Calculated properties

Q: What does PBEsol give for Al$_2$BeSe$_4$(311) [Fd$\bar{3}$m, no. 227]?
A: The surface energy is 0.52 J/m2.

Task: estimate the r2SCAN result for CaNd$_3$Sc$_4$Te$_8$(21$\bar{3}$1) [R3m, no. 160].
Answer: surface energy 0.63 J/m2

Task: estimate the r2SCAN+rVV10 result for the (310) surface of Cs2GaSb2 [Pnma].
Answer: surface energy 0.29 J/m2

Q: What does r2SCAN+rVV10 give for the (012) surface of Cs2PbMgTe4 [Fddd]?
A: The surface energy is 0.18 J/m2.

Task: estimate the r2SCAN result for the (211) surface of ScMn2Co4Ga [P4/mmm].
Answer: surface energy 1.80 J/m2

Task: estimate the r2SCAN+rVV10 result for the (110) surface of Zn2AsBr [I-42d].
Answer: surface energy 0.48 J/m2

Task: estimate the r2SCAN result for Al$_4$F$_{24}$KNa$_{11}$(10$\bar{1}$) [P1, no. 1].
Answer: surface energy 0.52 J/m2

Task: estimate the r2SCAN result for PdZn$_5$(10$\bar{1}$0) [P$\bar{6}$2m, no. 189].
Answer: surface energy 0.98 J/m2